- Pnma YAlO3(100) on Pm-3m RuAl(110): r2SCAN+rVV10 (remark: this method missed its lab check) static dielectric constant κ of the film's parent bulk crystal perpendicular to the interface 16.0, optical dielectric constant of the film's bulk crystal along the film normal 3.89
- P41212 TeO2(101) on Fm-3m Au(100): r2SCAN+rVV10 (remark: this method missed its lab check) static dielectric constant κ of the film's parent bulk crystal perpendicular to the interface 21.9, optical dielectric constant of the film's bulk crystal along the film normal 5.22
- tetragonal LaOF(100) deposited on single-layer MoSe₂: r2SCAN+rVV10 (remark: this method missed its lab check) static dielectric constant κ of the film's parent bulk crystal perpendicular to the interface 14.9, optical dielectric constant of the film's bulk crystal along the film normal 3.55
- P4/nmm LaOF(001) on Fm-3m TaN(100): r2SCAN+rVV10 (remark: this method missed its lab check) static dielectric constant κ of the film's parent bulk crystal perpendicular to the interface 10.7, optical dielectric constant of the film's bulk crystal along the film normal 3.15
- orthorhombic PbZrO₃(001) (distorted by relaxation) deposited on tetragonal Mo₂N(001): r2SCAN+rVV10 (remark: this method missed its lab check) static dielectric constant κ of the film's parent bulk crystal perpendicular to the interface 89.1, optical dielectric constant of the film's bulk crystal along the film normal 5.72
- monoclinic La₂SiO₅(010) deposited on hexagonal Ru(0001): r2SCAN+rVV10 (remark: this method missed its lab check) static dielectric constant κ of the film's parent bulk crystal perpendicular to the interface 14.5, optical dielectric constant of the film's bulk crystal along the film normal 3.65
- tetragonal ZrO₂(100) (distorted by relaxation) deposited on cubic TiC(100): r2SCAN+rVV10 (remark: this method missed its lab check) static dielectric constant κ of the film's parent bulk crystal perpendicular to the interface 65.0, optical dielectric constant of the film's bulk crystal along the film normal 5.29
- cubic BN(110) deposited on cubic FeCo(110): r2SCAN+rVV10 (remark: this method missed its lab check) static dielectric constant κ of the film's parent bulk crystal perpendicular to the interface 6.94, optical dielectric constant of the film's bulk crystal along the film normal 4.47